- Sc$_2$SeS (P6$_3$/mmc, hexagonal): DFT-LDA density of states within about 0.2 eV of the Fermi level 0.348 states/eV per atom
- Sn$_3$Ge$_8$Si (P3m1, trigonal), +4.5% shear, axes [11$\bar{2}$0] and [0001]: PET-MAD-S 1.6 (machine-learned potential) (remark: without LO-TO splitting) top optical phonon 379 cm-1
- LiBa2CuAs2 (P-6m2): AM05 calculated smallest direct gap 0.377 eV
- GaSnCsF$_6$ (P1, triclinic), uniaxial [001] strain of -2.4%: SG4 volume 18.5 Å³/atom
- Zn$_2$HgCdS$_4$ (I$\bar{4}$, tetragonal): r²SCAN0 calculated smallest direct gap 2.962 eV
- HfTiN (P3m1): r²SCAN (remark: without LO-TO splitting) top optical phonon 528 cm-1
- MoErRa$_2$O$_6$ (Fm$\bar{3}$m, cubic): GGA-PBEsol volume 14.9 Å³/atom
- VTaAsP (Imm2, orthorhombic): rSCAN calculated band gap 0.00 eV